DFT results

AlHfC2 [#123]; DFT (r2SCAN); ab-plane ρ × λ: 9.784 10⁻¹⁶ Ω m²; ρ_0λ along c: 5.781 10⁻¹⁶ Ω m²
La2InAl [P4/mmm]; DFT-PBEsol; lowest optical phonon frequency at Γ (imaginary shown as negative): 81.14 cm^-1
LiHfSc2 [#123]; hybrid DFT (HSE06); θ_D from the mean sound velocity: 234.5 K
VAlO4 [#13]; DFT (r2SCAN); CBM effective mass: 2.01 mₑ
GeSb2S2Te2 [#160]; rVV10; second-order elastic constant C44: 23.33 GPa; Hill-averaged Poisson ratio: 0.260
Au2Pd4MnMgN2 [#139]; PBEsol+DMFT (remark: not the ground state); maximum long-time d-shell magnetic moment in the paramagnetic phase: 3.729 μB; largest equal-time local magnetic moment of any d shell: 3.866 μB
WSnS4 [#1]; hybrid DFT (HSE06); calculated bandgap energy: 0.00 eV
Sn3GeSi2 [#2]; DFT (r2SCAN); enthalpy of formation: 0.11 eV per atom
alpha-KHF2 [I4/mcm]; HSE06+BSE; binding energy E_bind of the lowest momentum-direct exciton: 1.999 eV; optical gap (lowest bright exciton): 7.734 eV; n at 589 nm including e–h interaction: 1.432; vs observed: refractive index 1.342 (single crystal, at 589 nm, along c)
ScPOTeSe2 [P1]; DFT-PBEsol; calculated bandgap energy: 0.73 eV
CoCu2Br4 [#121]; DFT (r2SCAN); enthalpy of formation: -0.59 eV per atom
Zn2Sb2O7 [C2/c]; DFT (LDA); directionally averaged hole effective mass (harmonic mean): 2.757 mₑ
Cd3NCl2I [#6]; vdW-DF3-opt2; cell volume per atom: 26.9 Å3/atom
TiZr4 [R-3m]; PET-OMat-S (machine-learned potential); cell volume per atom: 21.8 Å3/atom
CuSrAsF [#129], +1.12% shear, axes [100] and [001]; HSEsol; DOS within ~0.2 eV of E_F: 0.285 states/eV per atom; strain energy E_s: 0.289 meV atom⁻¹; shear stress: 0.481 GPa
γ-GeSi2N4; hybrid DFT (HSE06); calculated bandgap energy: 4.73 eV
NbTaLi2O6 [#38], (001)-plane biaxial strain: +1%; DFT (r2SCAN); strain energy E_s: 1.256 meV atom⁻¹; average in-plane stress (σ_xx + σ_yy)/2 (tensile > 0): 1.436 GPa
TiSrN2 [#129]; SCAN+rVV10; cell volume per atom: 14.4 Å3/atom
Sc2GeSb2Te7 [#164], (0001)-plane biaxial strain: -1%; B3PW91; calculated bandgap energy: 0.98 eV
PNO [#9], (001)-plane biaxial strain: -1.5%; PET-OMAD-S (machine-learned potential); cell volume per atom: 12.5 Å3/atom
TiHf2Se3S3 [#1], under 3 GPa pressure; rVV10 (remark: without LO-TO splitting); top zone-centre optical mode: 316 cm^-1
Zn2Li2AsP [#8], +1.2% [100] uniaxial strain; DFT (r2SCAN); lattice constant a: 15.16 angstrom; b lattice parameter: 4.058 angstrom; cell parameter along the c axis: 7.051 angstrom; ρ: 4.363 g/cm3; average nearest-neighbor distance: 2.492 angstrom; min. Zn–1NN distance: 2.420 angstrom
CdLiRbF6 [#149]; hybrid DFT (HSE06) (remark: without LO-TO splitting); top zone-centre optical mode: 451 cm^-1
VGaO4 [#82], under 6 GPa pressure; PET-MAD-S 1.6 (machine-learned potential) (remark: without LO-TO splitting); top zone-centre optical mode: 908 cm^-1